Crystal, Space group, Theory, Result, experiment
cubic strontium titanate, -, GGA-PBE, formation energy -3.16 eV per atom, formation enthalpy = -1672.4 kJ/mol (298 K)
VN, Fm-3m, CHGNet 0.3.0 (machine-learned potential), longitudinal speed of sound in a polycrystal 6.201 km/s; transverse speed of sound in a polycrystal 1.412 km/s; elastic Debye temperature 232.8 K, "Debye temperature = 420 K (B1, calorimetric, computed per mole of metal atoms only, low-temperature specific heat)"
ZrW2N3, C2/m, r²SCAN, density of states within about 0.4 eV of the Fermi level 0.484 states/eV per atom, -
TiSn3O6, P4/mmm, GGA-PBEsol, formation energy -1.83 eV per atom, -